Simulation summary

At the MACE-MPA-0 (machine-learned potential) level, BaCaNb₂O₆ in P4/mmm shows a mean atomic volume of 13.7 Å³/atom.
At the DFT-LDA level, LuCuSSe in I4₁md (remark: doubtful: it includes the strain energy of another functional's geometry) shows an E_form of -1.14 eV atom⁻¹.
According to PBE+U, GdCo₂Ga₃ in Cmcm has a largest local spin magnetic moment μ_spin of 6.940 μ_B.
At the DFT (PBEsol) level, a free-standing 2D crystal of Sn₂VSe₆ shows an average DOS within approximately ±0.2 eV of the Fermi level of 0.501 states/eV per atom, a DOS spin polarization near EF of 51.91 % and a largest local spin magnetic moment μ_spin of 1.011 μ_B.
According to rev-vdW-DF2, Ge₅HfN₈ in F4̄3m has a computed band gap of 1.44 eV.
At the AM05 level, hcp hafnium in P6₃/mmc shows a c-axis resistivity scaling figure of merit (ρ0λ) of 11.21 10⁻¹⁶ Ω m².
According to DFT-LDA, Ti₂TaCo₃ in Cm has an average DOS within approximately ±0.4 eV of the Fermi level of 1.014 states/eV per atom.
At the PET-OMAD-S+D3(BJ) (machine-learned potential) level, Bi₄Te₂Se in R3̄m (uniaxially strained by -0.8% along [11̄00]) shows an energy difference ΔE with respect to the unstrained lattice of 0.121 meV/atom and an axial stress under uniaxial loading (tensile positive) of -0.147 GPa.
At the DFT (PBE) level, vacancy-ordered double perovskite Rb2HfCl6 in Fm-3m shows a crystal density of 3.275 g/cm3, an average nearest-neighbour interatomic distance of 2.740 Å, a unit cell dimension a of 10.45 Å and a mean distance d_avg of the 6 nearest atoms from the Hf site of 2.467 Å.
At the DFT (PBEsol) level, WPb2 in P6222 (at 1.5 GPa) shows a computed band gap of 0.00 eV.
At the DFT-LDA level, cubic strontium fluoride (+2% isotropic strain within the (110) plane) (remark: without LO-TO splitting) shows a highest-frequency Γ mode without LO–TO splitting of 298 cm-1. In experiments on unstrained SrF2 (fluorite, Fm-3m), the highest zone-centre phonon is 383 cm⁻¹ (300 K).
According to GFN1-xTB (tight binding), SnGe in P63mc (+1.6% uniaxial strain along [11-20], other dimensions held) (remark: without LO-TO splitting) has a highest-frequency Γ mode without LO–TO splitting of 230 cm-1.
At the CHGNet 0.3.0+D3(BJ) (machine-learned potential) level, Hf2SSe3 in P-3m1 shows a mean atomic volume of 23.2 Å³/atom.
According to DFT (PBEsol), GaAlSe₃ in Cm has a crystal density of 5.011 g/cm3, an average nearest-neighbour interatomic distance of 2.440 Å, a unit cell dimension a of 16.23 Å, a b-axis length of 3.794 Å, a unit cell dimension c of 7.362 Å and a β (conventional cell) of 102.7 °.
According to WC, YScO3 in R-3c has a mh* (harmonic average over directions) of 0.761 m₀.
According to DFT (PBEsol), Ca₂TiRuO₆ in P4/mmm has an average DOS within approximately ±0.2 eV of the Fermi level of 0.315 states/eV per atom.